Calculated properties

With r2SCAN, we obtain for Al5AgPtLa [Imm2, no. 44] an electron occupation of the 5d subshell per lanthanum atom of 2.2, a mean energy of the filled lanthanum 5d states measured from the Fermi level of -2.54 eV, an electron occupation of the 4f subshell per lanthanum atom of 0.2, a mean energy of the filled lanthanum 4f states measured from the Fermi level of -1.60 eV, an electron occupation of the 5d subshell per platinum atom of 9.0 and a mean energy of the filled platinum 5d states measured from the Fermi level of -4.57 eV.